Within PET-OMat-S (machine-learned potential), MnIrPtAu [Pmmm] is found to have a mean atomic volume of 15 A^3/atom.
Within SCAN+rVV10, rhombohedral barium carbodiimide [R3̄m, no. 166] is found to have a mean atomic volume of 20 A^3/atom.